sphalerite (ZnS), (Na_Zn + Va_Zn) complex, charge -1, atom: S with 1 S at 2.11 Å, 2 Zn at 2.40 Å and 1 Na at 2.61 Å, 2.0 Å from the defect; r2SCAN ΔSCF (remark: such values missed their lab check, which had only other elements); S 2p core-electron binding energy shift (ΔCEBE) relative to the pristine lattice: 0.46 eV; initial-state component of the sulfur 2p XPS chemical shift, referenced to the defect-free host: 0.39 eV; core-hole screening component of the sulfur 2p XPS chemical shift vs. the defect-free crystal: 0.07 eV
CuAu-I ordered InGaAs2, (S_As + H_i) complex, In and Ga in alternate (001) planes (the real alloy is mostly random), charge 0, atom: S with 1 Ga at 2.36 Å and 2 In at 2.57 Å, part of the defect; r2SCAN ΔSCF (remark: such values missed their lab check, which had only other elements; one k-point can split like atoms by about 0.3 eV); S 2p core-level binding energy shift relative to substitutional S on the As site in charge state +1: -0.71 eV; initial-state contribution to the S 2p core-level shift relative to substitutional S on the As site in charge state +1: -0.84 eV; final-state component of the S 2p CLS (vs. S_As with q = +1): 0.13 eV
tungstenite (WS2) (P63/mmc), (Nb_W + Va_W) complex, 2H polytype, at the measured lattice, charge -1, atom: S with 1 W at 2.36 Å and 1 Nb at 2.40 Å, 2.4 Å from the defect; HSE06 ΔSCF on r2SCAN geometries (remark: such values missed their lab check, which had only other elements); S 2p core-electron binding energy shift (ΔCEBE) relative to the pristine lattice: -1.92 eV
diamond cubic Si (Fd-3m), (Pt_Si + S_Si) complex, charge -2, atom: S with 2 Si at 2.10 to 2.11 Å, part of the defect; r2SCAN ΔSCF (remark: such values missed their lab check, which had only other elements; one k-point can split like atoms by about 0.3 eV; less sure, as charge may have moved towards the hole); S 2p core-level binding energy shift relative to substitutional S on the Si site in charge state 0: -1.83 eV; final-state component of the S 2p CLS (vs. S_Si with q = 0): 0.41 eV
molybdenite (MoS2) (P63/mmc), (Ti_Mo + H_i) complex, 2H polytype, at the measured lattice, charge -1, atom: S with 1 H at 1.36 Å, 2 Mo at 2.38 Å and 1 Ti at 2.39 Å, 1.4 Å from the defect; r2SCAN ΔSCF (remark: such values missed their lab check, which had only other elements); S 2p core-electron binding energy shift (ΔCEBE) relative to the pristine lattice: 0.96 eV; initial-state component of the sulfur 2p XPS chemical shift, referenced to the defect-free host: 0.61 eV; core-hole screening component of the sulfur 2p XPS chemical shift vs. the defect-free crystal: 0.35 eV
amorphous HfO2 on single-layer MoS2, S atom (bonded to 3 Mo at 2.35 to 2.37 Å; 3.1 Å from the defect's centre; 1.5 Å into the monolayer MoS2 from the other interface) at an S vacancy (charge -1; spin moment 1 μB; 1.5 Å into the monolayer MoS2 from the interface) in a stack; PBEsol ΔSCF on HSE06+D3(BJ) geometries (remark: atoms' shifts narrowly missed their lab check; one small model of the interface; the mean of any spin-split line); S 2p XPS shift relative to the mean line of pristine monolayer MoS2: -0.54 eV